| compound | space group | case | method | result |
|---|---|---|---|---|
| W2Mo2SSe7 | P3m1 | biaxial ε_∥ = +0.5%, (0001) plane | r2SCAN+rVV10 | a 3.306 Å; c 26.03 Å; density 7.711 g/cc; mean nearest-neighbor separation 2.516 Å; shortest S–neighbor distance in the first coordination shell 2.429 Å; longest S bond length in the first coordination shell 2.429 Å |
| Cd4Zn3S6Se | R3m | - | DFT (PBEsol) | m_e* 0.12 m0 |